DFT results

[r2SCAN meta-GGA] amorphous oxide of In and Zn in the atomic ratio 1:3, 13 O atoms (those within 4 Å of the defect) at an O vacancy (charge 0; the missing O was bonded to 1 In and 3 Zn; nearest metals In at 1.7 Å, Zn at 1.8 Å, Zn at 2.1 Å, Zn at 2.5 Å and In at 3.3 Å) (remark: not checked against measurements; a learned potential made the glass; it may ionize in a larger cell): average O 1s XPS binding-energy shift (initial-state approximation, referenced to the same atoms without the defect) = 0.03 eV
[HSE06 on r2SCAN geometries] amorphous InGaZnO4, Ga atom (neighbours O at 1.81, 1.81, 1.84 and 1.87 Å; nearest metal Zn at 2.98 Å; 5.05 Å from the defect) at an O vacancy holding one H (charge 0; as H on metal; the missing O was bonded to 1 In, 1 Ga and 2 Zn; nearest metals Ga at 2.0 Å, Zn at 2.2 Å, In at 2.3 Å, Zn at 2.4 Å and In at 3.5 Å) (remark: a learned potential made the glass; it may ionize in a larger cell; this form is never the stable one in HSE06): l = 0 component of the spin population in the atom's PAW augmentation sphere = 0.005 electrons, p-orbital spin population in the atom's PAW sphere = 0.003 electrons, local d spin magnetization in the PAW sphere = 0.001 electrons
[HSE06 hybrid DFT] sinoite (disilicon dinitride oxide), interstitial arsenic diffusion, path: the lowest for long-range travel along one line, charge +1 (remark: a change of spin could lower the barrier; a rival form or path lies close; not checked against measurements): pressure derivative of the migration barrier, dE_m/dP = -0.2 Å3, strain derivative of the migration barrier for biaxial strain in the (001) plane (tensile positive) = -52 meV/%, strain derivative of the migration barrier for uniaxial stress along [100] (tensile strain positive) = -44 meV/%
[r2SCAN on HSE06 geometries] boron nitride (BN) [F-43m], beryllium on the boron site paired with beryllium on the boron site, charge -1, spin 1/2, about C2v symmetry, nucleus: N with 3 B at 1.53 to 1.55 Å and 1 Be at 1.68 Å, 2.6 Å from the atom with the most spin, mean of 2 alike (remark: in a test radical the isotropic part was over 25% off the all-electron value): isotropic part of the nitrogen-14 hyperfine tensor = 10.1 MHz, nitrogen-14 anisotropic hyperfine parameter (A∥ − a)/2 = 6.18 MHz
[transition-state theory with Eckart tunneling on r2SCAN-D4//ωB97X-D3(BJ)] gas-phase protolysis NiCp(NO) + HCl → NiCl(NO) + CpH (remark: the same calculation in ωB97M-V missed its lab check on rates; spin-contaminated; part of the path wasn't followed, so the barrier may be higher; a lower saddle may exist): log10 of the bimolecular rate constant in cm³/(molecule·s) at 100 °C (high-pressure limit) = -22.8, log10 of the bimolecular rate constant in cm³/(molecule·s) at 200 °C (high-pressure limit) = -20.4, log10 of the bimolecular rate constant in cm³/(molecule·s) at 300 °C (high-pressure limit) = -18.8, log10 of the bimolecular rate constant in cm³/(molecule·s) at 400 °C (high-pressure limit) = -17.7
[rev-vdW-DF2//r2SCAN+rVV10] BCl3 adsorbed on β-Si3N4(10-10) with 4.5 NH2 and 4.5 NH per nm², coverage 0.76 per nm², intact (remark: not checked against measurements): adsorption energy, defined as E(adsorbate/surface) − E(surface) − E(free adsorbate) = -1.68 eV
[harmonic transition-state theory on rev-vdW-DF2] conversion of adsorbed CH₃OH to adsorbed CH₃O plus adsorbed hydrogen on Ru(10-15) covered beforehand by 2.2 TMM per nm², 1.35 nm² cell, tmm: trimethylenemethane (remark: this method missed its lab check on clean surfaces' barriers; the layer rearranges into a lower form than its reference; the layer has a lower arrangement that the search missed; counts from the reactant's rearranged layer; the top may be too high, as its layer is in a higher form than the reactant's; the search may have missed a lower arrangement of the layer): log10(kf/s⁻¹) at 200 °C = 9.6, log10(kf/s⁻¹) at 300 °C = 10.2, log10(kf/s⁻¹) at 400 °C = 10.6, 300 °C reverse rate constant per site at unit coverages, log10(k/s⁻¹) = 1.9
[transition-state theory on r2SCAN+rVV10] one F atom on free-standing monolayer 1H-MoS₂ with two S vacancies, one in each face and as close as they can be (remark: not checked against measurements; bonds of the sheet break open; only between two bound sites, not for getting free; leaving the opening costs more; rough, by a factor of ten or more; no tunnelling): decimal logarithm of the 25 °C crossing rate in s⁻¹ over the through-sheet barrier from the as-landed state = -23.1, log₁₀ of the TST pre-exponential factor in s⁻¹ for through-sheet crossing from the landing site, 25 °C = 12.7, decimal logarithm of the 400 °C crossing rate in s⁻¹ over the through-sheet barrier from the as-landed state = -3.1, log₁₀ of the TST pre-exponential factor in s⁻¹ for through-sheet crossing from the landing site, 400 °C = 12.8
[HSE06 hybrid DFT] Ge vacancy near the interface of a pseudomorphic Ge layer grown on Si(001), 0.7 Å into the Ge from interface 1, at a site bonded to 2 Ge + 2 Si (remark: one site in one model; this method missed its lab check): isotropic Ge-73 hyperfine coupling constant of the atom with the largest spin density, charge state -1 = -213.4 MHz
[rev-vdW-DF2] CH₃CH(CH₂)CH₃ ligand loss from adsorbed Al(CH₃CH(CH₂)CH₃)3, Al(CH₃CH(CH₂)CH₃)3* → Al(CH₃CH(CH₂)CH₃)2* + CH₃CH(CH₂)CH₃*, on the Al-terminated RuAl(100) surface (remark: this method missed its lab check): energy barrier for the surface reaction from the adsorbed initial state = 0.71 eV
[optB88-vdW//rev-vdW-DF2] the reaction Zn(C2H5)2* → Zn(C2H5)* + C2H5* on Ir(111) precovered with 3.1 acac per nm², 1.61 nm² cell, acac: acetylacetonate (remark: the same calculation in rev-vdW-DF2 missed its lab check on clean surfaces' barriers; it may split as it lands; the layer has a lower arrangement that the search missed; the layer rearranges into a higher form than its reference, and a lower one may exist; the search may have missed a lower arrangement of the layer; getting through the layer probably has a higher barrier): energy barrier for the surface reaction from the adsorbed initial state = 0.63 eV
[r2SCAN+rVV10] supported Ni3 cluster on low-cristobalite SiO₂(101) covered with OSiMe3 at 2.4 groups/nm² and OH at 2.4 groups/nm², best structure from the search, no reaction with the substrate (remark: this method missed its lab check; may include a change of the surface itself; an atom lies within the surface; rests on an intact structure that is metastable against reacting with the surface): island binding energy per atom with respect to well-separated adatoms (> 0 if bound) = 0.81 eV, energy required to detach a single atom from the cluster onto the bare surface as an isolated adatom = 1.75 eV
[DFT (PBEsol)] aminated m-HfO₂(001) carrying 3.8 μ2-NH₂ and 3.8 μ2-OH per nm², band of the bend of OH bonded to two Hf (the lower in wavenumber of 2 such; 3 modes per cell) at the reacting site before the step N-H* + MoO2Cl2 → N-MoO2Cl* + HCl, cell covering 1.1 square nanometres (remark: not checked against measurements): integrated IR absorption intensity per cell, polarised along the surface normal = 37 km/mol
[rev-vdW-DF2] Cl* on Si-terminated MnP-type RhSi(011), axes b < a < c, pre-covered by 10.1 F/nm², 1.58 nm² of surface per periodic cell (remark: the surface itself rearranges; an adsorbed state may be short-lived; the layer has a lower arrangement that the search missed; may include a further rebuilding of the surface): net QTAIM charge on the adsorbate = -0.55 e, Δφ on adsorption = -0.08 eV, highest adsorbate normal-mode frequency (harmonic approximation) = 225 1/cm
[r2SCAN meta-GGA] tetragonal germanium dioxide, silicon on the germanium site paired with arsenic on the germanium site, ground-state configuration in each charge state (remark: not checked against measurements): lowest eigenvalue of the elastic dipole tensor in charge state -1, with the Fermi level at the VBM (positive for lattice expansion) = 3.1 eV, middle of the three eigenvalues of the elastic dipole P, charge state q = -1, Fermi level pinned at the VBM, P > 0 for expansion = 13.3 eV, P_max(q = -1, EF = E_VBM), largest eigenvalue of the elastic dipole tensor (positive = expansion) = 13.6 eV
[r2SCAN+rVV10] a free-standing (001) film of 10 cation layers cut from rutile (P42/mnm) TiO2, 2×2 cell, with 8 HF taken up on each face per 84 Å² cell (remark: not checked against measurements; sensitive to the arrangement of H): cation interlayer distance d_7,8, counted from the higher-vacuum-level face = 1.507 Å, cation interlayer distance d_8,9, counted from the higher-vacuum-level face = 1.449 Å, cation interlayer distance d_9,10, counted from the higher-vacuum-level face = 1.502 Å